Computed values

r²SCAN predicts that Na₂Ti₂Ge₂O (I4/mmm) has a modulus of elasticity in shear of 32 GPa and an elastic modulus of 81 GPa.